Calculated properties

| compound | symmetry | system | theory | remark | result | lab value |
|---|---|---|---|---|---|---|
| La4Se3S5 | P1, #1 | - | vdW-DF-cx | doubtful: it includes the strain energy of another functional's geometry | ΔH_mix relative to LaSe2 (P21/c) and LaS2 (P21/c) 11.39 meV atom⁻¹ | - |
| Ta2P | I4/mcm | - | hybrid DFT (HSE06) | - | density of electronic states g(E) within roughly 0.4 eV on either side of the Fermi level 0.487 states/eV per atom | - |
| CaIrAl3Ga3 | P4mm | - | SevenNet-0 (machine-learned potential) | - | E_form -0.46 eV/atom | - |
| TaNi2Ga(110) slab | Fm-3m, #225 | 4.2 Å film | DFT (PBEsol) | - | density of electronic states g(E) within roughly 0.2 eV on either side of the Fermi level 0.702 states/eV per atom | - |
| W3B2 | P4/mbm, #127 | gallium replacing boron, 1 in 12 | SG4 | - | density of electronic states g(E) within roughly 0.4 eV on either side of the Fermi level 0.453 states/eV per atom | - |
| FePtSb6 | C2/m, #12 | - | hybrid DFT (HSE06) | - | calculated maximum gap around the Fermi energy 0.586 eV; calculated highest occupied to lowest unoccupied eigenvalue gap 0.586 eV | - |
| BaSnS3 | C2/m | - | HSE12+SOC | - | strong-absorption edge at α = 10 × 10⁴ cm⁻¹ 3.850 eV; R(589 nm) 15.53 %; real part of the complex refractive index at 589 nm 2.301; imaginary refractive index (589 nm) 0.000; real part of the complex refractive index at 193 nm 2.567; imaginary refractive index (193 nm) 1.292 | - |
| NbSiSb | P4/nmm | (100) surface, 7.3 Å film | AM05 | - | workfunction 4.12 eV | - |
| Mo2BC(001) slab | Cmcm, #63 | 9.1 Å film | DFT (r2SCAN) | - | calculated band gap 0.00 eV | bulk Mo2BC (Cmcm): band gap 0 eV (a metal, no gap) |
| FeCo5Ni12(100) slab | Cmmm, #65 | 10.4 Å film | DFT (PBEsol) | - | workfunction 4.96 eV | - |
| HgZn3Te4 | Pm, #6 | neutral tellurium vacancy defect (site 4 of 4), 32-atom cell, from the pure elements | MACE-MPA-0 (machine-learned potential) | - | formation enthalpy 1.66 eV | - |
| Ga2NP | P-4m2, #115 | neutral nitrogen vacancy defect, 32-atom cell, from the pure elements | PET-OMat-S (machine-learned potential) | - | formation enthalpy 2.28 eV | - |
| LaRh6In5 | Cmmm, #65 | - | MACE-MPA-0 (machine-learned potential) | without LO-TO splitting | top zone-centre optical mode 180 cm-1 | - |
| VCr7(100) slab | I4/mmm, #139 | 10.0 Å film | DFT (r2SCAN) | - | specific surface energy 3.53 J/m2 | - |
| ZrPt5Zn4(110) slab | P4/mmm, #123 | 4.1 Å film | hybrid DFT (HSE06) | doubtful: it includes the strain energy of another functional's geometry | specific surface energy 1.57 J/m2 | - |
| Fe12SiGe3 | Pm-3m | - | SevenNet-0 (machine-learned potential) | - | shear sound speed (polycrystalline) 2.129 km/s; elastic-constant Debye temperature TD 316.2 K | - |
| Cr2S3Se | P3m1, #156 | neutral selenium vacancy defect, 24-atom cell, from the pure elements | rVV10 | doubtful | formation enthalpy 1.54 eV | - |
| YNi2B2C | I4/mmm, #139 | - | MACE-MPA-0 (machine-learned potential) | - | mean atomic volume 10.8 Å³/atom | - |
| Fe2Pd7(010) slab | Fmmm, #69 | 11.3 Å film | optPBE-vdW | doubtful: it includes the strain energy of another functional's geometry | specific surface energy 1.53 J/m2 | - |
| CdAl2SnO6 | R3 | neutral Cd vacancy, 40-atom cell | r²SCAN+D3(BJ) | - | calculated maximum gap around the Fermi energy 2.732 eV; calculated highest occupied to lowest unoccupied eigenvalue gap 0.064 eV | - |
| ZrCo6Si6 | P6/mmm, #191 | - | WC | doubtful: it includes the strain energy of another functional's geometry | E_form -0.66 eV/atom | - |
| IrBiTe | P213 | (001) surface, 9.8 Å film | TASK | - | ionisation energy 4.46 eV | - |
| SrMg2CrN4(110) slab | Pmn21, #31 | 8.8 Å film | r²SCAN+rVV10 | - | calculated direct gap Eg,dir 1.910 eV | - |
| SrInSnH | P3m1 | - | PET-OMAD-S+D3(BJ) (machine-learned potential) | - | polycrystalline shear modulus in the Voigt-Reuss-Hill approximation 22.25 GPa; Young's modulus E in the Hill approximation 56.55 GPa; elastic modulus C11 97.95 GPa; elastic modulus C12 37.51 GPa; elastic modulus C13 26.74 GPa; elastic modulus C33 38.70 GPa | - |